Formula & Symmetry & Method & Result & experimental value \\
\hline
(H$_3$O)Al(H$_5$O$_2$)F$_5$·2H$_2$O & Pc & r2SCAN+rVV10 & c-axis hole mass m$_h$,c 3.0 m_0; effective mass of holes normal to the (100) plane 17 m_0; hole mass along the b-axis 32 m_0 & - \\
C$_2$H$_{12}$FN$_6$O$_3$P & Cm & r2SCAN+rVV10 & hole mass along the b-axis 1.9 m_0; c-axis hole mass m$_h$,c 3.0 m_0 & - \\
LiCeCuP2 & P3m1 & DFT (r2SCAN) & hole effective mass in the ab plane 1.4 m_0; c-axis hole mass m$_h$,c 1.9 m_0 & - \\
MnGaF$_5$ & C2/c & r2SCAN+U & m*$_h$,a 4.8 m_0; hole mass along the b-axis 9.8 m_0 & - \\
CaHfTi$_2$O$_7$ & P-1 & DFT (r2SCAN) & hole effective mass along a direction 9° from [011] 3.6 m_0; hole effective mass along a direction 18° from [11−1] 6.6 m_0; hole effective mass along a direction 9° from [1−10] 7.7 m_0 & - \\
Li$_7$TaO$_6$ & R3 & DFT (r2SCAN) & hole effective mass in the ab plane 5.7 m_0; c-axis hole mass m$_h$,c 0.93 m_0 & - \\
RbAgHfSeS2 & P21/m & r2SCAN+rVV10 & hole mass along the b-axis 0.44 m_0; hole effective mass along [101] 1.3 m_0; hole effective mass along a direction 9° from [10−1] 21 m_0 & - \\
Ca$_2$CuRuO$_6$ & P2$_1$/c & DFT (r2SCAN) & hole mass along the b-axis 2.0 m_0; hole eff. mass (9° from a) 2.2 m_0; hole effective mass m$_h$* at 9° from the (001) normal 2.6 m_0 & - \\
C & Immm & r2SCAN+rVV10 & m*$_h$,a 0.81 m_0; hole mass along the b-axis 0.82 m_0; c-axis hole mass m$_h$,c 1.3 m_0 & C (diamond, Fd-3m): hole mass 1.1 m_e (single crystal, 1e+16 carriers per cm³, 300 K, type IIb, p-type, optical), hole mass 0.75 m_e (298 K) \\
AgCuInCl$_6$ & C2 & DFT (r2SCAN) & hole effective mass along a direction 15° from [10−1] 0.67 m_0; hole mass along the b-axis 1.7 m_0; hole effective mass along a direction 13° from [101] 4.0 m_0 & - \\
Gd$_2$GaSbO$_7$ & Imma & DFT (r2SCAN) & m*$_h$,a 1.8 m_0; c-axis hole mass m$_h$,c 3.2 m_0; hole mass along the b-axis 4.0 m_0 & - \\
RbCeVO$_5$ & C2/c & DFT (r2SCAN) & c-axis hole mass m$_h$,c 0.70 m_0; hole mass along the b-axis 16 m_0; effective mass of holes normal to the (100) plane 39 m_0 & - \\
WOF3 & C2/m & r2SCAN+U+rVV10 & hole effective mass along [101] 0.99 m_0; hole mass along the b-axis 18 m_0 & - \\
La$_2$TiNbN$_5$ & Cmc2$_1$ & DFT (r2SCAN) & hole mass along the b-axis 0.47 m_0; m*$_h$,a 1.8 m_0; c-axis hole mass m$_h$,c 3.0 m_0 & - \\
SrCaYBiO$_6$ & P-4n2 & DFT (r2SCAN) & hole effective mass in the ab plane 2.0 m_0; c-axis hole mass m$_h$,c 4.5 m_0 & - \\
K6AlP3 & P21/m & r2SCAN+rVV10 & hole effective mass m$_h$* at 7° from the (001) normal 1.2 m_0; hole mass along the b-axis 2.9 m_0; hole eff. mass (7° from a) 3.5 m_0 & - \\
Na2RuTeO6 & R3 & DFT (r2SCAN) & hole effective mass in the ab plane 1.8 m_0 & - \\
Cs$_2$LiVS$_4$ & Fddd & r2SCAN+rVV10 & m*$_h$,a 1.5 m_0; hole mass along the b-axis 2.1 m_0; c-axis hole mass m$_h$,c 28 m_0 & - \\
CoPt$_3$O$_6$ & Cmmm & r2SCAN+U & c-axis hole mass m$_h$,c 0.28 m_0; hole mass along the b-axis 34 m_0 & - \\
CH5O3P & P21/c & r2SCAN+rVV10 & hole mass along the b-axis 8.4 m_0; m$_h$ at 3° to [001] 18 m_0 & - \\
CsKMg2As2 & P4mm & r2SCAN+rVV10 & hole effective mass in the ab plane 0.57 m_0; c-axis hole mass m$_h$,c 3.9 m_0 & - \\
Ba$_2$As$_6$O$_{11}$ & P-1 & DFT (r2SCAN) & hole effective mass along a direction 16° from [11−1] 4.4 m_0; hole effective mass along a direction 14° from [1−11] 5.4 m_0; hole effective mass along a direction 12° from [1−1−1] 31 m_0 & - \\
Nd$_2$ZnMnO$_6$ & C2/m & r2SCAN+U & hole mass along the b-axis 0.73 m_0; m$_h$ at 5° to [001] 0.99 m_0; hole effective mass at 5 degrees from the direction perpendicular to the bc plane 22 m_0 & - \\
Ag1 Cl6 In1 Li2 & No. 146 & DFT (r2SCAN) & hole effective mass in the ab plane 8.2 m_0; c-axis hole mass m$_h$,c 4.2 m_0 & - \\